Calculated properties

vacuum-separated Hf₀.₅Zr₀.₅O₂ (100) slab containing 6 cation planes and constructed from the non-centrosymmetric orthorhombic structure (space group Pca2_1), alternating hafnium and zirconium planes, polar along c, strained +3% in both in-plane directions, both faces bare
functional: r2SCAN+rVV10
remark: not checked against measurements; it may have no barrier to the lower form; only metastable
E_surf (mean of both faces, relative to the equally strained crystal): 2.07 J/m²
E − E_bulk(monoclinic P21/c, unstrained): 705.0 meV per cation
relative energy (vs. this slab's lowest-energy structure found): 148 meV per cation
E_vac at the face with positive polarisation charge referenced to E_vac at the face with negative polarisation charge: 0.48 eV

free-standing ZrO₂ slab (parent phase: non-polar orthorhombic Pbcn, orientation: (010), cation layers: 5), hkl relative to a 5.0 Å × 5.6 Å × 5.2 Å cell, unpassivated
functional: r2SCAN on r2SCAN+rVV10 geometries
remark: not checked against measurements; the Pbcn crystal isn't quite a minimum; it may have no barrier to the lower form; only metastable
E_surf (mean of both faces): 2.59 J/m²
energy with respect to the bulk monoclinic (P21/c) phase: 969.4 meV per cation
magnitude of the vacuum potential step across the slab: 0.03 eV

a free-standing (111) film of 2 cation layers cut from polar orthorhombic (Pca21) HfO2, polar axis c, with 4 H2O taken up on each face and 1 × (H⁺ taken off on the positive face and H⁺ added on the negative face) per 45 Å² cell
functional: PBEsol on r2SCAN+rVV10 geometries
remark: not checked against measurements
E_surf (mean of both faces, relative to the crystal and free H2O at 0 K): -0.39 J/m²
relative energy (references: bulk monoclinic P21/c and free H₂O, 0 K): -214.8 meV per cation
relative energy of the parent bulk polymorph, referenced to bulk monoclinic P21/c: 60.0 meV per cation
total adsorption energy E_ads of H₂O per cell, referenced to the clean film (negative = exothermic): -9.396 eV